First-principles data

According to PBE0-D3(BJ)/SMD//B3LYP-D4, the aqueous-phase peracetic acid oxidation of the Ge-Si bond in a GeHF2-SiH3 cluster representing SiGe (3 additional explicit water molecules, 1 M etchant, stepwise oxidation) (remark: this method missed its lab check; ωB97M-V's barriers for Ge and SiGe are far above those from measured etch rates) has a Gibbs energy of activation at 25 °C taken as the largest increase from the reactants or any preceding minimum of 76.3 kJ mol⁻¹ and a decadic logarithm of the Eyring–Polanyi rate per bond in s⁻¹ at 25 °C with etchant at 1 mol dm⁻³ of -0.6.

At the PBE0-D3(BJ)/SMD//B3LYP-D4 level, the aqueous cleavage of the Si-O bond of Si(OSiH3)(OH)F-OSiH3 (a cluster model of SiO2) by acid hydrolysis with H3O⁺ (3 further explicit waters, etchant at 1 mol/L, associative path) (remark: this method missed its lab check; probably too high, as the hydronium must stay beside the bond) shows a Gibbs energy of activation at 25 °C taken as the largest increase from the reactants or any preceding minimum of 81.1 kJ mol⁻¹ and a decadic logarithm of the Eyring–Polanyi rate per bond in s⁻¹ at 25 °C with etchant at 1 mol dm⁻³ of -1.4.

According to DLPNO-CCSD(T)/CBS//B3LYP-D4 plus ωB97M-V/SMD solvation, the aqueous cleavage of the Si-N bond of Si(NH2)3-N(SiH3)2 (a cluster model of silicon nitride) by HF (3 further explicit waters, etchant at 1 mol/L, associative path) (remark: this method missed its lab check; probably overstates the barrier, as another protonated group would leave first; ωB97M-V's Si-N barriers are far below those from measured etch rates) has an overall free-energy barrier ΔG‡ (25 °C, largest climb from the reactants or any earlier minimum, even an off-pathway one) of 78.7 kJ mol⁻¹ and a decadic logarithm of the Eyring–Polanyi rate per bond in s⁻¹ at 25 °C with etchant at 1 mol dm⁻³ of -1.0.

According to PBE0-D3(BJ)/SMD//B3LYP-D4, Ge–O bond cleavage in GeF3-OSiH3 (a cluster model of SiGe oxide) by HF in aqueous solution (associative pathway, 3 additional explicit waters, etchant concentration 1 mol/L) (remark: this method missed its lab check) has a Gibbs energy of activation at 25 °C taken as the largest increase from the reactants or any preceding minimum of 37.8 kJ mol⁻¹ and a decadic logarithm of the Eyring–Polanyi rate per bond in s⁻¹ at 25 °C with etchant at 1 mol dm⁻³ of 6.2.

At the PBE0-D3(BJ)/SMD//B3LYP-D4 level, the cleavage of the Si-Cl bond in SiH3-Cl by aqueous F⁻ (associative pathway, 3 additional explicit waters, etchant concentration 1 mol/L) (remark: this method missed its lab check; rough, as its top isn't a saddle) shows a Gibbs energy of activation at 25 °C taken as the largest increase from the reactants or any preceding minimum of 31.0 kJ mol⁻¹ and a decadic logarithm of the Eyring–Polanyi rate per bond in s⁻¹ at 25 °C with etchant at 1 mol dm⁻³ of 7.4.

According to PBE0-D3(BJ)/SMD//B3LYP-D4, the aqueous cleavage of the As-O bond of As(OH)2-OAs(OH)2 (a cluster model of the native oxide of a III-V compound of As) by H2O2 (keeping its O-O bond) (microsolvated by 3 additional H2O, c(etchant) = 1 mol/L, direct path without an adduct) (remark: this method missed its lab check; a lower path may exist) has a Gibbs energy of activation at 25 °C taken as the largest increase from the reactants or any preceding minimum of 79.5 kJ mol⁻¹ and a decadic logarithm of the Eyring–Polanyi rate per bond in s⁻¹ at 25 °C with etchant at 1 mol dm⁻³ of -1.1.

At the r²SCAN-D4/SMD//B3LYP-D4 level, the aqueous reaction in which water, with the aid of HF, breaks the Si-Cl bond on post-halogen-etch silicon (modeled as the cluster SiH(SiH3)2-Cl) (associative pathway, 3 additional explicit waters, etchant concentration 1 mol/L) (remark: this method missed its lab check; rough, as its top isn't a saddle) shows a Gibbs energy of activation at 25 °C taken as the largest increase from the reactants or any preceding minimum of 37.6 kJ mol⁻¹ and a decadic logarithm of the Eyring–Polanyi rate per bond in s⁻¹ at 25 °C with etchant at 1 mol dm⁻³ of 6.2.

According to ωB97M-V/C-PCM//B3LYP-D4, the aqueous cleavage of the Ge-Sn bond of Ge(OH)3-SnH3 (a cluster model of GeSn) by HF2⁻ (3 further explicit waters, etchant at 1 mol/L, associative path) (remark: this method missed its lab check) has a Gibbs energy of activation at 25 °C taken as the largest increase from the reactants or any preceding minimum of 92.3 kJ mol⁻¹ and a decadic logarithm of the Eyring–Polanyi rate per bond in s⁻¹ at 25 °C with etchant at 1 mol dm⁻³ of -3.4.

At the r²SCAN-D4/SMD//B3LYP-D4 level, the H2PO4⁻-induced splitting of the Si–N bond of the water-solvated silicon nitride cluster Si(NH2)3-NH2 (1 M etchant plus 3 more explicit water molecules, associative channel, second alternative to the lowest channel identified) (remark: this method missed its lab check; ωB97M-V's Si-N barriers are far below those from measured etch rates) shows a Gibbs energy of activation at 25 °C taken as the largest increase from the reactants or any preceding minimum of 30.4 kJ mol⁻¹.

At the PBE0-D3(BJ)/SMD//B3LYP-D4 level, the wet-etch step in which aqueous HF2⁻ breaks the Ge-O bond of the GeO2 cluster model GeCl2(OH)-OGeH3 (associative pathway, 3 additional explicit waters, etchant concentration 1 mol/L) (remark: this method missed its lab check) shows a Gibbs energy of activation at 25 °C taken as the largest increase from the reactants or any preceding minimum of 40.3 kJ mol⁻¹ and a decadic logarithm of the Eyring–Polanyi rate per bond in s⁻¹ at 25 °C with etchant at 1 mol dm⁻³ of 5.7.

According to LC-ωPBE-D3(BJ)/SMD//B3LYP-D4, the OH⁻-induced splitting of the Si–N bond of the water-solvated silicon nitride cluster SiH(OH)2-NHSiH3 (associative pathway, 3 additional explicit waters, etchant concentration 1 mol/L) (remark: this method missed its lab check; ωB97M-V's Si-N barriers are far below those from measured etch rates) has a Gibbs energy of activation at 25 °C taken as the largest increase from the reactants or any preceding minimum of 45.6 kJ mol⁻¹ and a decadic logarithm of the Eyring–Polanyi rate per bond in s⁻¹ at 25 °C with etchant at 1 mol dm⁻³ of 4.8.

According to ωB97M-V/SMD//B3LYP-D4, HF2⁻-mediated Si–O cleavage of SiF3-OGe(OH)3, a cluster model of oxidized SiGe, in aqueous solution (extra explicit waters: 3, etchant: 1 M, mechanism: associative, path: alternative to the lowest found) (remark: this method missed its lab check; rough, as a constrained structure stands in for a saddle) has a Gibbs energy of activation at 25 °C taken as the largest increase from the reactants or any preceding minimum of 25.6 kJ mol⁻¹.

According to ωB97M-V/SMD//B3LYP-D4, the aqueous-phase reaction of F⁻ with Si(SiH3)2F-SiH3 (Si cluster model) that breaks the Si-Si bond (associative pathway, 3 additional explicit waters, etchant concentration 1 mol/L) (remark: this method missed its lab check) has a Gibbs energy of activation at 25 °C taken as the largest increase from the reactants or any preceding minimum of 71.6 kJ mol⁻¹, a decadic logarithm of the Eyring–Polanyi rate per bond in s⁻¹ at 25 °C with etchant at 1 mol dm⁻³ of 0.2 and a log_10 of the per-bond second-order Eyring rate constant (M⁻¹ s⁻¹) at 25 °C in the dilute limit of 0.2.

At the LC-ωPBE-D3(BJ)/SMD//B3LYP-D4 level, the aqueous oxidation of the Si-H bond of Si(OH)F2-H by peracetic acid (3 further explicit waters, etchant at 1 mol/L, an alternative to the lowest path found, multistep oxidation) (remark: this method missed its lab check) shows a Gibbs energy of activation at 25 °C taken as the largest increase from the reactants or any preceding minimum of 102.4 kJ mol⁻¹.

At the ωB97M-V/SMD//B3LYP-D4 level, the aqueous oxidation of the Ge-Si bond of GeH2-Si on an edge of a ten-atom cage cut from silicon and capped with H, as on a (100) face, with Si elsewhere (a cluster model of SiGe) by HO2⁻ (3 additional explicit water molecules, 1 M etchant, stepwise oxidation) (remark: this method missed its lab check; ωB97M-V's barriers for Ge and SiGe are far above those from measured etch rates) shows a Gibbs energy of activation at 25 °C taken as the largest increase from the reactants or any preceding minimum of 56.4 kJ mol⁻¹, a decadic logarithm of the Eyring–Polanyi rate per bond in s⁻¹ at 25 °C with etchant at 1 mol dm⁻³ of 2.9 and a log_10 of the per-bond second-order Eyring rate constant (M⁻¹ s⁻¹) at 25 °C in the dilute limit of 2.9.

According to r²SCAN-D4/SMD//B3LYP-D4, Ge-Si bond oxidation in an aqueous medium with HO2⁻ as the oxidant (SiGe represented by a Ge(SiH3)2F-SiH3 cluster) (3 additional explicit water molecules, 1 M etchant, stepwise oxidation) (remark: this method missed its lab check; ωB97M-V's barriers for Ge and SiGe are far above those from measured etch rates) has an overall free-energy barrier ΔG‡ (25 °C, largest climb from the reactants or any earlier minimum, even an off-pathway one) of 20.8 kJ mol⁻¹ and a decadic logarithm of the Eyring–Polanyi rate per bond in s⁻¹ at 25 °C with etchant at 1 mol dm⁻³ of 9.2.